Task: estimate the ωB97M-V//ωB97X-D3(BJ) result for the gas-phase dissociation InCl2(OtBu)⁺ → InCl(OtBu) + Cl⁺ (remark: not checked against measurements; the ion is at best metastable).
Answer: D(0 K) 7.59 eV

Task: estimate the ωB97M-V//ωB97X-D3(BJ) result for the gas-phase dissociation ZnH(OtBu)⁻ → ZnH + OtBu⁻ (remark: not checked against measurements; the ion is at best metastable).
Answer: D(0 K) 1.91 eV

Q: What does ωB97M-V//ωB97X-D3(BJ) give for F atom loss from gas-phase SiFBr₂I⁻ to give SiBr₂I⁻ (remark: not checked against measurements)?
A: The D(0 K) is 4.40 eV.

Q: What does ωB97M-V//ωB97X-D3(BJ) give for the gas-phase dissociation Ge(O)Me2⁺ → Ge(O)Me⁺ + CH3 (remark: not checked against measurements)?
A: The D(0 K) is 2.15 eV.

Q: What does ωB97M-V//ωB97X-D3(BJ) give for the gas-phase dissociation TaCl5(NHMe2)⁻ → TaCl5⁻ + HNMe2 (remark: not checked against measurements)?
A: The D(0 K) is 1.07 eV.

Task: estimate the ωB97M-V//ωB97X-D3(BJ) result for the dissociation of gaseous PBr₂⁺ into PBr and Br⁺ (remark: not checked against measurements).
Answer: D(0 K) 6.01 eV

Q: What does ωB97M-V//ωB97X-D3(BJ) give for the gas-phase dissociation PMe2(NCO)⁻ (in loosely held pieces) → PMe(NCO)⁻ + CH3 (remark: not checked against measurements; the ion is at best metastable; a dipole-bound anion wouldn't show in this basis)?
A: The D(0 K) is 1.85 eV.

Q: What does ωB97M-V//ωB97X-D3(BJ) give for the gas-phase dissociation Rh(allyl)(CO)2⁺ → Rh(allyl)(CO)⁺ + CO (remark: not checked against measurements; far from the other functionals)?
A: The D(0 K) is 1.34 eV.

Q: What does ωB97M-V//ωB97X-D3(BJ) give for the gas-phase dissociation SnMe2(tBu)⁻ → SnMe2⁻ + tBu (remark: not checked against measurements)?
A: The D(0 K) is 2.24 eV.

Task: estimate the ωB97M-V//ωB97X-D3(BJ) result for the gas-phase dissociation GaMe(OH)2⁻ → GaMe(OH) + OH⁻ (remark: not checked against measurements).
Answer: D(0 K) 2.88 eV

Q: What does ωB97M-V//ωB97X-D3(BJ) give for the gas-phase dissociation Ru(allyl)2(CO)⁺ → Ru(allyl)2 + CO⁺ (remark: not checked against measurements; a ground state's spin is unsure)?
A: The D(0 K) is 9.15 eV.

Task: estimate the ωB97M-V//ωB97X-D3(BJ) result for the gas-phase dissociation SiH3(OAc)⁺ (in loosely held pieces) → SiH3⁺ + OAc (remark: not checked against measurements).
Answer: D(0 K) 3.06 eV

Task: estimate the ωB97M-V//ωB97X-D3(BJ) result for the gas-phase dissociation MnCp2⁺ → MnCp⁺ + Cp (remark: not checked against measurements; far from the other functionals).
Answer: D(0 K) 3.37 eV

Q: What does ωB97M-V//ωB97X-D3(BJ) give for the gas-phase dissociation ZnMe(NC4H8)⁺ → Zn(NC4H8) + CH3⁺ (ligand: pyrrolidino) (remark: not checked against measurements)?
A: The D(0 K) is 5.95 eV.

Q: What does ωB97M-V//ωB97X-D3(BJ) give for the gas-phase dissociation Mo(PhEt)⁺ → Mo + PhEt⁺ (PhEt: ethylbenzene) (remark: not checked against measurements)?
A: The D(0 K) is 4.04 eV.

Task: estimate the ωB97M-V//ωB97X-D3(BJ) result for the gas-phase dissociation HfCpF3⁺ → HfCpF2⁺ + F (remark: not checked against measurements).
Answer: D(0 K) 4.12 eV

Task: estimate the ωB97M-V//ωB97X-D3(BJ) result for the unimolecular decomposition BiF₄⁻ → F⁻ + BiF₃ in vacuum (remark: not checked against measurements).
Answer: D(0 K) 2.97 eV

Task: estimate the ωB97M-V//ωB97X-D3(BJ) result for elimination of a neutral H atom from gaseous SeH(NH₂)⁻ (a loosely bound anionic complex) to form Se(NH₂)⁻ (remark: not checked against measurements).
Answer: D(0 K) 1.59 eV

Q: What does ωB97M-V//ωB97X-D3(BJ) give for the gas-phase dissociation Ga(OMe)3⁺ (rearranged) → Ga(OMe)2 + OCH3⁺ (rearranged) (remark: not checked against measurements)?
A: The D(0 K) is 1.93 eV.

Q: What does ωB97M-V//ωB97X-D3(BJ) give for the unimolecular decomposition VF₃⁻ → F⁻ + VF₂ in vacuum (remark: not checked against measurements)?
A: The D(0 K) is 3.59 eV.

Q: What does ωB97M-V//ωB97X-D3(BJ) give for the gas-phase dissociation BH2Et⁺ → BH2⁺ + C2H5 (remark: not checked against measurements)?
A: The D(0 K) is 2.44 eV.

Task: estimate the ωB97M-V//ωB97X-D3(BJ) result for the gas-phase dissociation Co(O)H2⁺ (rearranged) → CoH2⁺ (rearranged) + O (remark: not checked against measurements; unsure, as CCSD(T) disagrees; the double hybrid and the other functionals disagree).
Answer: D(0 K) 5.96 eV

Q: What does ωB97M-V//ωB97X-D3(BJ) give for the gas-phase dissociation TiBr⁺ → Ti + Br⁺ (remark: not checked against measurements; includes a large, rough spin-orbit shift; a ground state's spin is unsure)?
A: The D(0 K) is 8.42 eV.

Task: estimate the ωB97M-V//ωB97X-D3(BJ) result for gas-phase bond cleavage of the TaCl cation yielding Ta + Cl⁺ (remark: not checked against measurements; includes a large, rough spin-orbit shift; an atom's spin-orbit lowering may be too small).
Answer: D(0 K) 9.66 eV

Task: estimate the ωB97M-V//ωB97X-D3(BJ) result for C₂F₃⁺ → CF₂⁺ + CF (gas phase) (parent molecule: trifluorovinyl radical) (remark: not checked against measurements; a ground state's spin is unsure).
Answer: D(0 K) 4.20 eV

Task: estimate the ωB97M-V//ωB97X-D3(BJ) result for the gas-phase dissociation Ti(OMe)4(OH2)⁺ → Ti(OMe)3(OH2)⁺ + OCH3 (remark: not checked against measurements).
Answer: D(0 K) 0.81 eV

Task: estimate the ωB97M-V//ωB97X-D3(BJ) result for the gas-phase dissociation CF3SO3H⁻ (in loosely held pieces) → SO2(OH) + CF3⁻ (parent molecule: trifluoromethanesulfonic acid) (remark: not checked against measurements).
Answer: D(0 K) 2.78 eV

Task: estimate the ωB97M-V//ωB97X-D3(BJ) result for the gas-phase dissociation Mo(O)MeCl⁺ → Mo(O)Me + Cl⁺ (remark: not checked against measurements).
Answer: D(0 K) 9.18 eV

Task: estimate the ωB97M-V//ωB97X-D3(BJ) result for the gas-phase dissociation HfF(NH3)⁺ → Hf(NH3) + F⁺ (remark: not checked against measurements; spin-contaminated).
Answer: D(0 K) 18.76 eV

Task: estimate the ωB97M-V//ωB97X-D3(BJ) result for the gas-phase dissociation VO(OMe)2⁺ → VO(OMe)⁺ + OCH3 (remark: not checked against measurements; unsure, as CCSD(T) disagrees).
Answer: D(0 K) 3.63 eV

Task: estimate the ωB97M-V//ωB97X-D3(BJ) result for the gas-phase dissociation GeEt⁺ → Ge + C2H5⁺ (remark: not checked against measurements; an atom's spin-orbit lowering may be too small).
Answer: D(0 K) 3.67 eV

Task: estimate the ωB97M-V//ωB97X-D3(BJ) result for the gas-phase dissociation Y(iPr-fmd)2⁺ → Y(iPr-fmd) + iPr-fmd⁺ (rearranged) (iPr-fmd: N,N'-diisopropylformamidinato) (remark: not checked against measurements).
Answer: D(0 K) 6.32 eV